{"compound": "PtSe2TaTe2", "space_group": "P2/m", "method": "PBE+D3(BJ)", "a-axis lattice constant [Å]": 5.992, "lattice constant b [Å]": 3.680, "lattice constant c [Å]": 6.676, "ρ [g/cm3]": 8.916, "average nearest-neighbour interatomic distance [Å]": 2.635, "lattice parameter β (conventional cell) [°]": 93.17}
{"compound": "Cr3O12Sr4Zr", "space_group": "Cmmm", "method": "PBE+U", "maximum atom-resolved spin moment [μB]": 2.100}
{"compound": "Cl3HgK", "space_group": "Pm-3m", "method": "revPBE+D3(BJ)", "remark": "doubtful", "near-Fermi-level density of states (DOS, window half-width ≈ 0.2 eV) [states/eV per atom]": 0.052}
{"compound": "GaInN3Sc", "space_group": "Imm2", "system": "-1.2% biaxial strain in the (001) plane", "method": "optB88-vdW", "strain energy per atom [meV atom⁻¹]": 1.937, "average in-plane stress (tensile positive) [GPa]": -1.872}